| Crystal | Space group | Method | Atomic volume [A^3/atom] |
|---|---|---|---|
| Y3Mn3Zn2N2 | R-3m | r²SCAN | 17.0 |